Computed values

LAK on r²SCAN geometries predicts that an O atom (bonded to 2 In and 1 Ga; 3.83 Å from the defect) at interstitial H (charge +1; as a hydroxyl; nearest metals Ga at 2.4 Å, Zn at 2.4 Å, Ga at 2.9 Å, Zn at 3.0 Å and In at 3.3 Å) in amorphous In-Ga-Zn oxide (In:Ga:Zn = 2:1:2) (remark: such values missed their lab check; a learned potential made the glass) has a quadrupole coupling C_Q of ¹⁷O of 5.43 MHz.